DFT results

[r²SCAN ΔSCF on r²SCAN+rVV10 geometries] (OH + H)/Si(100)-(2×1) (one pair per dimer, all OH on one side of the row), N atom (in C6H19N3Sn; bonded to H, 2 C and Sn; donating an H bond to O) of reacted Sn(NMe2)4 (split into C6H19N3Sn (with H from the slab, on Si) and C2H6N (on Si)), adsorbate coverage of 0.85 per nm² (remark: its lab check passed, but had no case like this; other products may be lower): core-level N 1s binding energy (from the vacuum level of the adsorbate-free surface, calibrated to one measured line) = 404.32 eV
[HSE06 ΔSCF on r²SCAN+rVV10 geometries] β-Si3N4(0001) with 6.0 NH2 and 6.0 NH per nm², surface N atom (bonded to H and Si, and to Zr of the adsorbate; accepting an H bond from N; 0.1 Å above the adsorbate-free surface's top heavy atom) beside the adsorbed product of the step N-Zr(NMe2)3* + NH3 → N-Zr(NH2)(NMe2)2* + HNMe2 (earlier: Zr(NMe2)4 binds at N-H and loses NMe2 as HNMe2), coverage 0.67 per nm² (remark: its lab check passed, but had no case like this; the product may have lower forms): core-level N 1s binding energy (from the vacuum level of the adsorbate-free surface, calibrated to one measured line) = 400.17 eV, core-level N 1s binding-energy shift (relative to the substrate's own line) = -0.26 eV
[PBEsol ΔSCF on r²SCAN+rVV10 geometries] amorphous SiO2 surface at a coverage of 4.1 OH per nm², N atom (in C7H11HfN; bonded to 2 C and Hf; accepting an H bond from O) of the adsorbed product of the step O-H* + O-Hf(C5H5)(NMe2)2* → (O)2Hf(C5H5)(NMe2)* + HNMe2 (earlier: HfCp(NMe2)3 binds at O-H and loses NMe2 as HNMe2), adsorbate coverage of 0.69 per nm² (remark: its lab check passed, but had no case like this; one small patch, and a learned potential made the glass; the surface is metastable, as it has a lower form; the product may have lower forms): core-level N 1s binding energy (from the vacuum level of the adsorbate-free surface, calibrated to one measured line) = 404.04 eV
[r²SCAN ΔSCF on r²SCAN+rVV10 geometries] Ru(0001), with a quarter layer of O in hcp hollows (2×2), N atom (bonded to N, and to Ru of the surface) of intact adsorbed N2, coverage 0.99 per nm²: core-level N 1s binding energy (from the Fermi level, calibrated to one measured line) = 400.29 eV